Computed values

Within r²SCAN+rVV10, a Ti atom (bonded to 4 F, and to 3 O of the surface) of intact adsorbed TiF4 on bare (0001) surface of α-Al₂O₃ (θ = 0.73 nm⁻²) (remark: partly dissociated, with a bond stretched by over 18%) is found to have a min. Ti-F bond distance of 1.76 angstrom, a longest Ti-F bond distance of 2.08 angstrom, an adsorbate–substrate bond distance d(Ti–O) of 2.05 angstrom and a height above the topmost non-hydrogen atom of the adsorbate-free surface of 1.4 angstrom.